DFT results

At the r²SCAN+rVV10 level, the reaction S-S + NH3 → S-NH2 + H-S of one molecule with one S-S bond in amorphous phase of GeS2 (at one 2.05 Å bond picked for a low transition state and for a low product, with the attacked S bonded to 1 S and 1 Ge, and the leaving S to 1 S and 1 Ge at an angle of 104° to the bond, with the molecule beside it, before it reacts) (remark: a learned potential made the glass; other bonds change too) shows a distance between the attacked and leaving S atoms of 2.05 Å, a r(S_attacked–N_molecule) of 3.41 Å, a separation between the incoming molecule's N and the transferred H of 1.03 Å and a S(leaving)–H(transferred) distance of 2.76 Å.